| compound | space group | case | theory | density of states within about 0.2 eV of the Fermi level [states/eV per atom] |
|---|---|---|---|---|
| Cu2Ag2Zn | I4/mmm | with the lattice vectors of Pd2Ag2Zn | HSE06 hybrid DFT | 0.258 |